DFT results

We ran DD-RSH-CAM on Cl$_4$In$_2$RbTl (space group P2/m, No. 10) (ε$_{biax}$ = +3.6% in the (010) plane) and found that its computed bandgap is 3.7 eV. When PbZn3S4 (space group P-43m) (on the lattice of HgZn3S4) is calculated with HSE06, the computed bandgap is 1.6 eV. When AuInTe$_2$ (space group P1, No. 1) (ε$_{biax}$ = +1.6% in the (001) plane) is calculated with r²SCAN, the computed bandgap is 1.1 eV. We ran vdW-DF-cx on Ir$_2$MgSn$_2$ (space group P$\bar{3}$m1, No. 164) and found that its computed bandgap is 0.0 eV. We ran HISS on Ti4InC2P (space group P-6m2) and found that its computed bandgap is 0.0 eV. When AlGa$_2$In$_3$P$_6$ (space group C222, No. 21) (fixed In$_3$Ga$_2$AlAs$_6$ cell) is calculated with GW (G₀W₀@r²SCAN), the computed bandgap is 1.3 eV. We ran PBEsol on MnVZr$_2$ (space group R$\bar{3}$m, No. 166) and found that its computed bandgap is 0.0 eV. When Ba2CoGa (space group R3m) (+1% uniaxial strain along [11-20]) is calculated with LDA, the computed bandgap is 0.0 eV. When Al$_4$As$_4$BSb (space group I$\bar{4}$m2, No. 119) is calculated with HSE06, the computed bandgap is 1.0 eV. We ran PBEsol+D3 on Al$_2$Ca$_3$Te$_6$ (space group R3, No. 146) ((0001)-plane biaxial strain: -3%, cell clamped out of plane) and found that its computed bandgap is 1.3 eV. We ran r²SCAN on GaPtSc (space group P$\bar{6}$m2, No. 187) and found that its computed bandgap is 0.0 eV. When Rb2SeI4 (space group I4/mmm) (on the lattice of K2SeI4) is calculated with LAK, the computed bandgap is 1.7 eV. When CsKRb$_2$S$_2$ (space group P$\bar{4}$m2, No. 115) (+3.6% uniaxial deformation along [100], cell otherwise fixed) is calculated with HSE06, the computed bandgap is 2.8 eV. We ran HSE06 on ordered Sn$_{0.4}$Si$_{0.6}$ (space group C2/m, No. 12) and found that its computed bandgap is 0.7 eV. When ordered Sr$_{0.5}$Ca$_{0.5}$O (space group P4/mmm, No. 123) (at p = 2 GPa) is calculated with SCAN, the computed bandgap is 3.8 eV. When AlPt$_3$ (space group P$\bar{6}$m2, No. 187) (fixed Au$_3$Al cell) is calculated with PBEsol, the computed bandgap is 0.0 eV. When RhRu$_2$ (space group P6$_3$/mmc, No. 194) is calculated with HSE06, the computed bandgap is 0.0 eV. In experiments on unstrained AlCTa2 (211 MAX phase, P63/mmc), the band gap is 0 eV (a metal, no gap). When AlCTa$_2$ MAX phase (space group P6$_3$/mmc, No. 194) (ε$_{biax}$ = -1.2% in the (10$\bar{1}$0) plane) is calculated with SCAN+rVV10, the computed bandgap is 0.0 eV. When Mg$_2$OS (space group Pmmn, No. 59) (at p = 6 GPa) is calculated with ωB97X, the computed bandgap is 9.4 eV. When ordered ZrS$_{1.5}$Te$_{0.5}$ (space group P3m1, No. 156) is calculated with rVV10, the computed bandgap is 0.0 eV. When HIK$_2$Se (space group P2$_1$/m, No. 11) is calculated with HISS, the computed bandgap is 4.5 eV. When HfSSe (space group P2$_1$/m, No. 11) is calculated with DD-r²SCANH, the computed bandgap is 1.6 eV. When B$_4$V (space group C2/m, No. 12) is calculated with r²SCAN, the computed bandgap is 0.0 eV. When AgI$_6$LiPb$_2$ (space group R3, No. 146) (at p = 6 GPa) is calculated with HSE06, the computed bandgap is 3.2 eV. We ran LDA on MoNbTiZn (space group P4mm, No. 99) and found that its computed bandgap is 0.0 eV. We ran HISS on Br1 Cl1 I2 K1 Rb1 (space group P1, No. 1) and found that its computed bandgap is 3.5 eV. We ran revPBE0 on As$_4$BeGe$_2$Zn (space group I$\bar{4}$, No. 82) and found that its computed bandgap is 2.0 eV. We ran revM06 on O$_5$Sc$_2$Sr$_2$ (space group C2/m, No. 12) (fixed Ba$_2$Sc$_2$O$_5$ cell) and found that its computed bandgap is 6.3 eV. We ran HSE06 on YCoAl5 (space group P4/mmm) (+2% uniaxial strain along [100]) and found that its computed bandgap is 0.0 eV. We ran PBEsol on Be2RuH6 (space group Fm-3m) and found that its computed bandgap is 2.1 eV. When I$_2$ORu (space group Immm, No. 71) is calculated with optB88-vdW, the computed bandgap is 0.0 eV. When CSi$_7$ (space group P$\bar{4}$m2, No. 115) (at p = 15 GPa) is calculated with PBEsol, the computed bandgap is 0.0 eV.